Calculated properties

At the r²SCAN+rVV10 level, the TaP(001) [I4$_1$md]/Ba$_2$PCl(10$\bar{1}$4) [R$\bar{3}$m] interface (remark: this method failed a lab check: work of separation) shows a work of separation W$_{sep}$ of 0.97 J/m2.

According to r²SCAN+rVV10, the Ga$_4$GeO$_8$(001) [C2/m]/Zn$_2$SnO$_4$(001) [Imma] [spinel (100)] interface has an interfacial dipole energy of 2.06 eV.

At the DFT-r2SCAN level, Sr2YMnS5 [Cmc21] shows a root-mean-square displacement of strontium atoms along a at 298 K of 0.091 Å, an rms displacement u$_{rms}$ of Sr along [010] at T = 298 K of 0.130 Å, a root-mean-square displacement of strontium along the c axis at 298 K of 0.110 Å, a root-mean-square displacement of yttrium atoms along a at 298 K of 0.083 Å, an rms displacement u$_{rms}$ of Y along [010] at T = 298 K of 0.101 Å and a root-mean-square displacement of yttrium along the c axis at 298 K of 0.100 Å.

At the DFT-r2SCAN level, LaSbO [C2/m, No. 12] shows an O quadrupolar asymmetry parameter η$_Q$ of 0.81.

According to r²SCAN+SOC, GdCoTeO6 [P-31c] has a magnetocrystalline anisotropy constant of -0.069 MJ/m³ and a magnetic anisotropy energy (MAE) of -0.047 meV per magnetic atom.

At the HSE06+SOC level, holes in Sr3Al2Ge2 [Immm] shows a Seebeck coefficient (1e+20 cm⁻³ doping, 900 K) of -6 uV/K.

At the r²SCAN+SOC level, Ta3Ru5B2 [P4/mbm] (remark: The undoped crystal's own electrons and holes change the coefficient by 10 μV/K or more up to 10²¹ per cm³ at 300 K, up to 10²¹ at 600 K and up to 10²¹ at 900 K, and the second set's often at heavier doping and lower temperature too. Those values, of which some even have their sign reversed, hang on the overlap, and on giving electrons and holes the same relaxation time. r2SCAN can close a real gap. HSE06 gives these bands no gap) shows an intrinsic Seebeck coefficient at 900 K of -8 uV/K.

At the HSE06+SOC level, holes in inverse spinel Mg$_2$SnO$_4$ [Imma, No. 74] shows a maximum S²σ/τ at 300 K of 39 ×10¹⁰ W/(m K² s), a maximum S²σ/τ at 600 K of 50 ×10¹⁰ W/(m K² s) and a maximum S²σ/τ at 900 K of 52 ×10¹⁰ W/(m K² s).